Calculated properties

trigonal Hf₂SnO₆ (space group P3̄1m) | DFT-r2SCAN (remark: doubtful: two programs disagree under PBEsol) | formation energy: -3.0 eV/atom
tetragonal RhAg₅ (space group P4/mmm) | DFT (LDA) | formation energy: 0.1 eV/atom
GaSiO3 (space group P-31m) | MS-PBEl | formation energy: -2.0 eV/atom
orthorhombic TaNbCo (space group Fmmm) | DFT-PBEsol | formation energy: -0.2 eV/atom
rhombohedral Mg₂RhIn₃ (space group R3̄m) | rev-vdW-DF2 | formation energy: -0.1 eV/atom
monoclinic Pb₃S₂I₂ (space group C2/m) | SCAN+rVV10 | formation energy: -0.7 eV/atom
hexagonal MoNiGa (space group P6̄2m) | AM05 (remark: doubtful: it includes the strain energy of another functional's geometry) | formation energy: -0.1 eV/atom
cubic MgZrPdAg (space group F4̄3m) | DFT-r2SCAN | formation energy: -0.4 eV/atom